Calculated properties

Calculations on the reaction Ru(cyclo[CCHCHCHCHCH])(chd)* → Ru(chd)* + cyclo[CCHCHCHCHCH]* on Ru(0001) precovered with 7.5 CO per nm² (1.59 nm² cell, chd: 1,3-cyclohexadiene) with rev-vdW-DF2 yield a breaking Ru-C bond distance at the TS of 2.92 Å, a magnitude of the imaginary vibrational wavenumber at the saddle point, slab kept rigid of 60 cm-1, a transition-state net Bader charge of the adsorbate of 0.26 e and a ZPE(TS) − ZPE(reactant state) of -0.01 eV.